Within r2SCAN meta-GGA, YScF₆ (P2₁/m) is found to have a theoretical minimum vertical gap between the valence and conduction bands of 6.53 eV. Within r2SCAN meta-GGA, delafossite AgAlO₂ (R3̄m) is found to have a theoretical minimum vertical gap between the valence and conduction bands of 3.37 eV. Within r2SCAN+rVV10, Ag₂ScSbO₅ (P3) is found to have a theoretical minimum vertical gap between the valence and conduction bands of 0.08 eV. Within HSE06 hybrid DFT, Ac₃BiS₃ (R3c) is found to have a theoretical minimum vertical gap between the valence and conduction bands of 1.14 eV. Within r2SCAN+U, Fe₃O₄ (P2₁/m) is found to have a theoretical minimum vertical gap between the valence and conduction bands of 0.80 eV. Sr2Zn2TiN4 (P21/m) was studied in r2SCAN meta-GGA, where its theoretical minimum vertical gap between the valence and conduction bands equals 2.22 eV. Within HSE06 hybrid DFT, Hf2Sn4Nb2O13 (P21) is found to have a theoretical minimum vertical gap between the valence and conduction bands of 2.31 eV. Within r2SCAN+U, YCoMnF₇ (P6₃mc) is found to have a theoretical minimum vertical gap between the valence and conduction bands of 3.81 eV.